Calculated properties

Calculations on B$_2$SeS in P3m1, trigonal with r²SCAN+rVV10 yield a ρ$_{calc}$ of 3.63 g/cm³ and an E$_{coh}$ of 4.90 eV per atom. With DFT (r2SCAN), we obtain for BaAs$_2$O$_6$ in P$\bar{3}$1m, trigonal a cell volume per atom of 13.6 A^3/atom. With DFT (r2SCAN), we obtain for C40 niobium disilicide in P6$_2$22, hexagonal a net spin moment of 0.00 μB per atom. With r²SCAN+rVV10, we obtain for LiWBr$_5$ in C2/m, monoclinic a net spin moment of 0.00 μB per atom. Calculations on KY$_2$CuSe$_4$ in Cmcm, orthorhombic with DFT (PBE) yield a calculated E$_g$ of 0.90 eV. Calculations on CaC2 in Immm with DFT (r2SCAN) yield a net spin moment of 0.00 μB per atom. With hybrid DFT (HSE06), we obtain for Ca$_5$P$_8$ in C2/m, monoclinic a calculated minimum direct band gap of 1.91 eV. Calculations on Sr$_2$RhAg in Fm$\bar{3}$m, cubic with DFT (r2SCAN) yield a net spin moment of 0.00 μB per atom. With r²SCAN+rVV10, we obtain for titanium tribromide in P$\bar{1}$, triclinic a net spin moment of 0.00 μB per atom. With DFT (r2SCAN), we obtain for LiLaTc$_2$O$_6$ in Pmc2$_1$, orthorhombic a net spin moment of 0.00 μB per atom. Calculations on KZnN in Cmcm with DFT (r2SCAN) yield a net spin moment of 0.00 μB per atom. With PBEsol+DMFT at 600 K, we obtain for Ni$_3$Mo$_2$O$_8$(TeO$_3$) in C2/m, monoclinic a proportion of states on the magnetic ions at that gap's poorer edge of 2 %. Measurements on KTaO3 (Pm-3m) find a band gap of 3.5 eV (perovskite). Calculations on cubic perovskite potassium tantalum oxide with hybrid DFT (HSE06) yield a calculated E$_g$ of 3.58 eV. With DFT (PBE), we obtain for RbCuO in Cmcm a ρ$_{calc}$ of 3.69 g/cm³, an E$_{compound}$ − E$_{competing}$ phases of -58 meV/atom and an E$_{coh}$ of 3.43 eV per atom. With hybrid DFT (HSE06), we obtain for RuPS in P2$_1$/c, monoclinic a calculated minimum direct band gap of 1.82 eV. Calculations on FrFeMo2O8 in Pnma with r²SCAN+U (remark: the magnetic order is undecided) yield a net spin moment of 0.00 μB per atom.